DFT results

| Formula | Space group | Theory | Result |
|---|---|---|---|
| Ti3B4 | Immm | DFT (r2SCAN) | stiffness matrix element C44 219 GPa; stiffness matrix element C55 236 GPa; stiffness matrix element C66 251 GPa |
| Hf₃Ru₂Au | P4/mmm, #123 | DFT (r2SCAN) | shortest Hf–Ru bond length 2.79 Å; shortest Hf–Au bond length 2.96 Å |